DFT results

Crystal  Symmetry  Case  Method  Remark  Result
cobalt gold selenide (CoAuSe2)  R-3m, #166  negative charge carriers (e⁻)  r2SCAN+SOC  The undoped crystal's own electrons and holes change the coefficient by 10 μV/K or more up to 10²⁰ per cm³ at 300 K, up to 10²⁰ at 600 K and up to 10²¹ at 900 K, and the second set's often at heavier doping and lower temperature too. Those values hang on the overlap, and on giving electrons and holes the same relaxation time. r2SCAN can close a real gap. HSE06 gives these bands a gap of 0.36 eV  Seebeck coefficient at 600 K and a carrier concentration of 1e+18 cm⁻³ -87 μV/K; Seebeck coefficient at 600 K and a carrier concentration of 1e+19 cm⁻³ -89 μV/K; Seebeck coefficient at 600 K and a carrier concentration of 1e+20 cm⁻³ -104 μV/K; Seebeck coefficient at 600 K and a carrier concentration of 1e+21 cm⁻³ -96 μV/K
Sr6Te3Se2S  C2/m, #12  evaluated at temperature T = 600 K  r2SCAN+rVV10  -  cubic anharmonicity of the forces at classical thermal amplitudes as a percentage of the harmonic term 26; percentage contribution of four-phonon processes to the scattering of heat-carrying phonons 16; off-diagonal contribution to lattice thermal conductivity in percent 11
sodium platinum hydride (Na2PtH4)  I4/mmm, #139  negative charge carriers (e⁻)  HSE06+SOC  -  Seebeck coefficient at 300 K and a carrier concentration of 1e+18 cm⁻³ -417 μV/K; Seebeck coefficient at 300 K and a carrier concentration of 1e+19 cm⁻³ -225 μV/K; Seebeck coefficient at 300 K and a carrier concentration of 1e+20 cm⁻³ -74 μV/K
PtGeSe  Pca21  -  r2SCAN  -  phonon-induced slope of Eg(T) at 300 K without thermal expansion -0.25 meV/K; electron-phonon zero-point renormalization of the band gap (fixed lattice) -38 meV; vibrational correction to the static bandgap at 300 K without lattice expansion -91 meV